First-principles data

With DFT (r2SCAN), we obtain for C on O's site next to Ta on Hf's site in HfZrO4 (Pc) (polar orthorhombic phase, Hf and Zr in alternate (001) planes, charge -1, at a 4-fold site of O, C1 symmetry) a C-Ta bond distance at the defect site of 1.946 Å and a net integrated spin magnetization of 0 μB.